Simulation summary

Crystal & Symmetry & Case & Theory & Remark & Result \\
\hline
kravtsovite (PdAg$_2$S) & - & - & HSE06+SOC & - & undoped Seebeck coefficient (c, 300 K) 4 μV/K; undoped Seebeck coefficient (c, 600 K) 5 μV/K; undoped Seebeck coefficient (c, 900 K) 5 μV/K \\
TmRhIn & P-62m & - & r²SCAN & has imaginary modes & most imaginary phonon frequency -40 cm-1; highest phonon frequency 204 cm-1 \\
KYTe$_2$ & R-3m & - & r2SCAN+rVV10 & - & rms displacement along one axis at 298 K (K) 0.138 Å; rms displacement along one axis at 298 K (Y) 0.106 Å; rms displacement along one axis at 298 K (Te) 0.106 Å \\
zircon terbium vanadate & - & CB electrons & r2SCAN+SOC & - & Seebeck coefficient at 300 K (doping 1e+18 per cm³) -514 μV/K; Seebeck coefficient at 300 K (doping 1e+19 per cm³) -318 μV/K; Seebeck coefficient at 300 K (doping 1e+20 per cm³) -139 μV/K; Seebeck coefficient at 300 K (doping 1e+21 per cm³) -37 μV/K \\